Calculated properties

## Ca$_{2}$CuIn$_{6}$Sn$_{2}$ (space group P4/mmm)
r²SCAN results
plasma frequency: 5.92 eV
root-mean-square Fermi velocity: 8.79 ×10⁵ m/s
figure of merit ρ$_{0λ}$: 13.1 ×10⁻¹⁶ Ω m²
plasma frequency along the direction where it is lowest: 5.91 eV
largest intraband plasma frequency: 5.93 eV
ρ × λ (best axis): 12.8 ×10⁻¹⁶ Ω m²

## La$_{2}$Ge$_{2}$Si (space group C2/m)
r²SCAN results
shear modulus: 36.0 GPa
modulus of elasticity: 92.1 GPa
Poisson's ratio: 0.28
ρ: 6.06 g/cc
K: 69.2 GPa
Ranganathan–Ostoja-Starzewski anisotropy index: 0.80

## LiLa$_{3}$SnS$_{7}$ (space group P6$_{3}$)
HSE06 results
calculated minimum direct band gap: 3.34 eV
calculated E$_{g}$^SOC: 3.07 eV
calculated minimum vertical band gap in the presence of SOC: 3.29 eV
observed: band gap = 2.4 eV (hexagonal)

## CaNiGa$_{5}$ (space group P4/mmm)
r²SCAN results
interband contribution to ε$_{2}$ at 3 eV: 16
interband contribution to ε$_{2}$ at 5 eV: 5.2

## NaTlHg$_{2}$Cl$_{8}$ (space group P-1)
HSE06 results
calculated minimum direct band gap: 3.09 eV
calculated E$_{g}$^SOC: 2.82 eV
calculated minimum vertical band gap in the presence of SOC: 3.09 eV

## YRhO3 (space group C2/c)
r²SCAN results
Rh–O nearest-neighbor distance: 2.00 angstrom
Y–O nearest-neighbor distance: 2.23 angstrom

## CsCd$_{2}$MnBr$_{8}$ (space group P-1)
r²SCAN+U+rVV10 results
effective mass m$_{n}$* for electrons 2° away from [1−10]: 1.2 m₀
electron effective mass m$_{e}$* at 5° from c: 16 m₀

## ZrCuGeAs (space group P4/nmm)
r²SCAN results
worst-axis resistivity scaling figure of merit ρ$_{0}$ × λ: 34.0 ×10⁻¹⁶ Ω m²